DFT results

crystal  symmetry  system  theory  result  measured
Sb2S2Te  -  sheet, two layers, parallel, S over Sb  HSE06+D3  electron affinity 4.7 eV  -
strontium trisulfide  Aea2  -  HSE06  theoretical density 2.998 g cm⁻³; mean nearest-neighbour distance 2.296 Å; a-axis length 6.997 Å; length of lattice vector b 8.073 Å; lattice constant c 7.211 Å; mean interatomic distance between strontium and its 9 nearest neighbouring atoms 3.186 Å  -
MgZnO2  P3m1  2 + 2 superlattice  HSE06  average volume per atom 12 A^3/atom  -
ordered NbAl0.5Ga0.5  P2/c  2 + 2 superlattice  r²SCAN  mean interatomic distance between gallium and its 9 nearest neighbouring atoms 2.691 Å; mean interatomic distance between aluminum and its 9 nearest neighbouring atoms 2.687 Å  -
Pt2CuIn  I4/mmm  -  TM  near-Fermi-level density of states (DOS, window half-width ≈ 0.4 eV) 0.290 states/eV per atom  -
Ti6TeS  C2/m  2 + 2 superlattice  r²SCAN  theoretical density 5.540 g cm⁻³; mean nearest-neighbour distance 2.571 Å; a-axis length 9.680 Å; length of lattice vector b 3.428 Å; lattice constant c 16.15 Å; β (conventional cell) 90.19 °  -
mercury indium sulfide  I-4  -  HSE06@PBE  calculated energy band gap 2.0 eV  HgIn2S4 (spinel, Fd-3m): band gap 2.0 eV
In2Al2N3As  P3m1  -  r²SCAN  theoretical density 5.296 g cm⁻³; mean nearest-neighbour distance 2.027 Å; a-axis length 3.534 Å; lattice constant c 11.61 Å; average distance between each Al atom and its closest neighbour 1.861 Å  -
Re2S2TeSe  P-4m2  2 + 2 superlattice  r²SCAN  average volume per atom 20 A^3/atom  -
AgGaSe2  P-4m2  -  LDA  polycrystalline shear modulus in the Voigt-Reuss-Hill approximation 19.61 GPa; Hill Young's modulus EH 53.61 GPa; C11 96.11 GPa; C12 39.52 GPa; C13 60.51 GPa; C33 94.28 GPa  -
Mg2Ga2S5  -  sheet, two layers, parallel, S over Ga  r²SCAN+D3(BJ)  electron affinity 3.8 eV  -
BaPt2CuAgAu  Cccm  1 + 1 superlattice  r²SCAN+rVV10  average volume per atom 20 A^3/atom  -